{"compound": "SnSSe", "space_group": "Pm", "system": "two-dimensional structure, 1L", "method": "r2SCAN+D3(BJ)", "remark": "doubtful", "electron effective mass [m_e]": 0.35}
{"compound": "Cs2Hg2Sb2Se3S3", "space_group": "Cm", "method": "LDA", "electron effective mass [m_e]": 0.21}
{"compound": "RbK3Hg2O4", "space_group": "Amm2", "method": "PBEsol", "remark": "doubtful", "electron effective mass [m_e]": 0.79}
{"compound": "BN", "space_group": "P-6m2", "system": "two-dimensional structure, 2 monolayers", "method": "PW91", "remark": "doubtful", "electron effective mass [m_e]": 0.51}
{"compound": "MgCdGe2O6", "space_group": "R3", "method": "PBE", "electron effective mass [m_e]": 0.25}
{"compound": "SnGe3Si8", "space_group": "P1", "method": "r2SCAN", "remark": "doubtful", "electron effective mass [m_e]": 0.26}
{"compound": "BaSrTiZrO6", "space_group": "Pmmm", "method": "PBE", "electron effective mass [m_e]": 0.61}
{"compound": "HfGeO4", "space_group": "C2/m", "method": "r2SCAN", "electron effective mass [m_e]": 0.49}
{"compound": "AsPV2O8", "space_group": "Amm2", "method": "LDA+U", "electron effective mass [m_e]": 2.59}
{"compound": "BiSb3Se2Te4", "space_group": "Cm", "system": "two-dimensional structure, 1L", "method": "PBE+D3(BJ)", "electron effective mass [m_e]": 0.10}
{"compound": "InAlO3", "space_group": "R32", "method": "PBEsol", "electron effective mass [m_e]": 0.26}
{"compound": "ZnCd7Te8", "space_group": "P3m1", "method": "PBEsol", "electron effective mass [m_e]": 0.06}
{"compound": "Ge3SnSi2N8", "space_group": "Pm", "method": "vdW-DF-C09", "electron effective mass [m_e]": 0.30}
{"compound": "ZrSiN2O", "space_group": "Cc", "method": "PBEsol", "electron effective mass [m_e]": 2.19}
{"compound": "La2AlGaO6", "space_group": "R-3", "method": "r2SCAN", "electron effective mass [m_e]": 1.20}
{"compound": "SnGeSi4O12", "space_group": "C2", "method": "WC", "electron effective mass [m_e]": 0.61}